Computed values

With rVV10, we obtain for C18H12 (space group C2/c) a hole effective mass mh* harmonically averaged over directions of 1.851 m_e.